Computed values

* GeO₈Sn₃ (Immm, #71), Asᵢ center: a hydrogen-like model (on r2SCAN's band mass) (remark: a hydrogen-like estimate) donor energy level below the bottom of the conduction band 0.02 eV
* La₃O₁₂Sb₅ (I-43m, #217), Zn_{Sb} center: r2SCAN, against HSE06's band edges donor energy level below the bottom of the conduction band 3.35 eV, acceptor ionization energy 0.96 eV, deepest defect energy level (above the VBM or below the CBM, whichever is closer) 0.96 eV